crystal & symmetry & system & theory & remark & result \\
\hline
Hf$_{2}$TaMoS$_{8}$ & No. 156 & - & rVV10 & - & softest optical mode frequency at q = 0 (negative if unstable) 18.84 cm-1 \\
C8H8BrNS2 & P21 & - & rVV10 & - & density 1.827 g/cm3; mean nearest-neighbour (NN) spacing 1.248 Å; cell parameter a 3.904 Å; cell parameter along the b axis 9.573 Å; c-axis lattice parameter 12.76 Å; conventional unit cell angle β 90.88 deg \\
BaCoO$_{2}$ & No. 67 & -0.75% biaxial strain in the (010) plane & HSE06 hybrid DFT & doubtful: the cells may be in different spin or electronic states, so their differences needn't come from the stated change & maximum local spin moment 2.611 μ_B \\
Ca$_{5}$Au$_{4}$Mg & No. 123 & -1.2% uniaxial strain along [001] & r2SCAN meta-GGA & - & ⟨ε$_{⊥}$⟩ 0.358 % \\
Ni$_{4}$Sn$_{3}$Sb & No. 8 & - & DFT (PBEsol) & - & DOS near E$_{F}$ (about ±0.4 eV) 0.469 states/eV per atom; energy per atom referenced to the Pmm2 atomic arrangement -1.661 meV per atom \\
ordered Mg$_{0.5}$Zn$_{0.5}$Se$_{0.5}$Te$_{0.5}$ & No. 160 & - & DFT (PBEsol) & - & softest optical mode frequency at q = 0 (negative if unstable) 40.16 cm-1 \\
BaSc2FeO6 & R-3 & - & HSE03 & - & calculated bandgap 2.61 eV \\
Sn4PbAs2 & P1 & - & HSE06 hybrid DFT & - & DOS near E$_{F}$ (about ±0.4 eV) 0.181 states/eV per atom \\
KIrS$_{2}$ & No. 166 & - & HSE06 hybrid DFT & - & calculated lowest direct band-gap energy E$_{dir}$ 2.496 eV; modulus of rigidity (Hill average) 45.03 GPa; VRH Young's modulus 113.3 GPa; c$_{11}$ 192.9 GPa; c$_{12}$ 53.73 GPa; c$_{13}$ 42.00 GPa \\
ZrTa2CrC4 & R3m & - & DFT (PBEsol) & - & DOS near E$_{F}$ (about ±0.2 eV) 0.443 states/eV per atom; spin polarisation of the electronic states near the Fermi level 28.12 %; maximum local spin moment 1.659 μ_B \\
CoLi5SeO2 & P4/mmm, No. 123 & - & evGW0@r²SCAN & - & calculated bandgap 1.23 eV \\
Cu$_{3}$ZnAl$_{2}$ & No. 74 & - & DFT (PBEsol) & - & density 6.744 g/cm3; mean nearest-neighbour (NN) spacing 2.542 Å; cell parameter a 4.191 Å; cell parameter along the b axis 5.797 Å; c-axis lattice parameter 12.56 Å; d$_{min}$(Cu–any atom) 2.540 Å \\
L12 UAl$_{3}$ & - & +2.25% uniaxial strain along [001] & DFT-LDA & not the ground state & magnetic moment per atom 0.50 μB/atom \\
Sc2Al3BN6 & R3 & +2% biaxial strain in the (0001) plane & MACE-MPA-0 (machine-learned potential) & - & average volume per atom 11.0 Å^3/atom \\
ordered VSnS$_{1.5}$Se$_{2.5}$ & No. 156 & spins ferromagnetic & rev-vdW-DF2 & - & DOS near E$_{F}$ (about ±0.4 eV) 0.494 states/eV per atom; spin polarisation of the electronic states near the Fermi level 67.22 %; maximum local spin moment 1.272 μ_B \\
Mg4CuGa & I422 & +1.6% biaxial strain in the (110) plane & vdW-DF-cx & doubtful & strain-induced change in total energy 3.016 meV per atom \\
CoNi$_{12}$Au$_{3}$ & No. 123 & - & DFT (PBEsol) & - & c$_{13}$ 178.0 GPa; c$_{33}$ 291.7 GPa; c$_{44}$ 118.5 GPa; maximum local spin moment 1.836 μ_B; Poisson's ratio (Voigt–Reuss–Hill average) 0.319; v$_{L}$ (polycrystal) 5.278 km s⁻¹ \\
Pt$_{2}$Ag$_{5}$Au$_{5}$ & No. 47 & +1% uniaxial strain along [010] & r2SCAN meta-GGA & - & DOS near E$_{F}$ (about ±0.4 eV) 0.340 states/eV per atom; strain-induced change in total energy 0.336 meV per atom; axial stress under uniaxial loading (tensile positive) 0.731 GPa \\
Cd2Sn2ZnSe5 & R3m & at 4.5 GPa & LAK & - & DOS near E$_{F}$ (about ±0.2 eV) 0.069 states/eV per atom \\
ordered Mg$_{0.5}$Cd$_{0.5}$Ag & No. 123 & - & DFT-LDA & - & DOS near E$_{F}$ (about ±0.2 eV) 0.255 states/eV per atom \\
BaZrSe$_{3}$ & No. 140 & - & r²SCAN+rVV10 & doubtful: it includes the strain energy of another functional's geometry & formation energy per atom -1.92 eV/atom \\
Ta$_{5}$In$_{2}$C$_{3}$ & No. 166 & - & r2SCAN meta-GGA & - & average volume per atom 14.6 Å^3/atom \\
IrSnSe$_{4}$ & No. 10 & on the lattice of IrSnS4 & MS0 & - & DOS near E$_{F}$ (about ±0.2 eV) 0.304 states/eV per atom \\
CsK$_{2}$AsO$_{4}$ & No. 121 & -1% uniaxial strain along [110] & HSE06 hybrid DFT & - & ⟨ε$_{⊥}$⟩ 0.494 % \\
In$_{5}$GaSb$_{6}$ & No. 21 & - & rMS-RPBEl & - & average volume per atom 34.7 Å^3/atom \\
Hf$_{2}$PtNi & No. 11 & - & PET-OMat-S (machine-learned potential) & without LO-TO splitting & highest Γ-point phonon frequency 187 cm-1 \\
VRh & No. 65 & -3% biaxial strain in the (001) plane & r2SCAN meta-GGA & - & cell parameter a 5.566 Å; cell parameter along the b axis 6.500 Å; c-axis lattice parameter 2.872 Å; density 9.835 g/cm3; mean nearest-neighbour (NN) spacing 2.440 Å; min. Rh–1NN distance 2.595 Å \\
PtLi$_{7}$ & No. 225 & +3% biaxial strain in the (001) plane, other dimensions held & DFT-LDA & - & strain-induced change in total energy 5.271 meV per atom; average in-plane stress (tensile positive) 1.803 GPa \\
RbMoBr$_{6}$ & No. 166 & - & DFT (PBEsol) & - & formation energy per atom -0.95 eV/atom \\
Au$_{2}$CuIn & No. 123 & - & HSE06 hybrid DFT & - & calculated bandgap 0.00 eV \\
RbIBr$_{2}$ & No. 166 & +2.4% uniaxial strain along [0001], other dimensions held & HSE06 hybrid DFT & doubtful & orientationally averaged effective hole mass (harmonic average) 2.290 mₑ \\
Ti$_{3}$V$_{3}$C$_{4}$ & No. 156 & - & r2SCAN meta-GGA & - & magnetic moment per atom 0.11 μB/atom \\